Computed values

Calculations on the (10-11) surface of pure-silica chabazite (SiO2) (R-3m) with r²SCAN+rVV10 yield a surface energy of 1.04 J/m2. In the lab, SiO2 (quartz, P3121) shows a surface energy of 0.5 J/m² ((10-11) face, 77 K).